LDA run on NbO5V (space group Pnma, #62), In substitutional on vanadium (In_V), 1 in 4 (remark: doubtful: it includes the strain energy of another functional's geometry) finished: substitution energy E_sub = 8.39 eV
PBEsol run on Ta5Te2, Sb substitutional on Ta (SbTa) (next to 13 Ta and 1 Te) in a sheet, 1 in 20 (remark: doubtful) finished: substitution energy E_sub = 0.49 eV